DFT results

Q: What does r2SCAN+rVV10 give for the etch step (*Ge)2(*GeH)Si(OH) + HCl(g) → (*Ge)2(*GeH)SiCl + H2O(g) (HCl replacing OH) on Si0.5Ge0.5(100) with Si–OH and Ge–H on every dimer, alternating between the two sides of the row (reacting Si: initial d(Si-O) = 1.66 Å, d(Si-Ge) = 2.39, 2.39, 2.46 Å, 1.66 Å bond broken, 1.22 nm² supercell) (remark: not checked against measurements; one random arrangement of the alloy)?
A: The adsorption energy ΔE_ads of the unreacted species (more negative = more strongly bound) is -0.46 eV, the E_rxn (non-interacting products minus non-interacting reactants) is -0.20 eV, the reaction energy from separated reactants to adsorbed products is -0.65 eV and the desorption energy of the gas-phase product is 0.44 eV.

Task: estimate the HSE06-D3(BJ)//r2SCAN+rVV10 with a ωB97M-V cluster correction result for the etch step (*Si)2(*SiBr)SiBr + Br2(g) → (*Si)2SiBr2 + *SiBr2 (Br2 breaking the Si-Si dimer bond) on mono-Br-terminated Si(100)-(2×1) (one Br bonded to each dimer atom) (1.18 nm² slab cell) (remark: not checked against measurements).
Answer: adsorption energy E_ads prior to reaction, with negative values for exothermic adsorption -0.22 eV

Task: estimate the HSE06-D3(BJ)//r2SCAN+rVV10 result for the reaction Hf-O-H* + Zr(NMe2)4 → Hf-O-Zr(NMe2)3* + HNMe2 (next cycle's ligand exchange; following O-H* + HfCl4 → O-HfCl3* + HCl and then O-HfCl3* + H2O → O-HfCl2(OH)* + HCl and then O-HfCl2(OH)* + H2O → O-HfCl(OH)2* + HCl and then O-HfCl(OH)2* + H2O → O-Hf(OH)3* + HCl; the grafted Hf is bonded to one O and one OH of the surface) on α-cristobalite SiO2(101) with single silanols (one OH per surface Si) at 4.9 per nm² (in-plane supercell area 1.63 nm²) (remark: not checked against measurements).
Answer: E_ads of the unreacted molecule (negative = bound) -2.03 eV, reaction energy with both reactants and products at infinite separation -1.50 eV, reaction energy for the lowest-energy site found, between separated reactants and separated products -1.72 eV, reaction energy from separated reactants to adsorbed products, before desorption -2.81 eV and desorption energy of the gaseous product 1.32 eV

Task: estimate the r2SCAN+rVV10 result for the reaction SbH3(g) → SbH2* + H* (dissociative adsorption) at the two atoms of one dimer (bare Ge and bare Ge) on otherwise H-covered Ge(001)-2×1 (2.56 nm² cell) (remark: not checked against measurements).
Answer: E_ads of the unreacted molecule (negative = bound) -0.74 eV and reaction energy from separated reactants to product -2.12 eV

Q: What does r2SCAN+rVV10 give for the etch step (*N)Si(OH)3 + HF(g) → *NH + SiF(OH)3(g) (HF breaking the last Si-N back bond; once the site has reacted with 2 H2O) on NH2/NH-terminated β-Si3N4(0001) (6.0 and 6.0 nm⁻², respectively) (1.50 nm² slab cell) (remark: not checked against measurements)?
A: The adsorption energy E_ads prior to reaction, with negative values for exothermic adsorption is -0.96 eV, the energy of the separated products relative to the separated reactants is -0.55 eV, the reaction energy from the separated reactants to the adsorbed products, before desorption is -1.81 eV and the product desorption energy is 1.26 eV.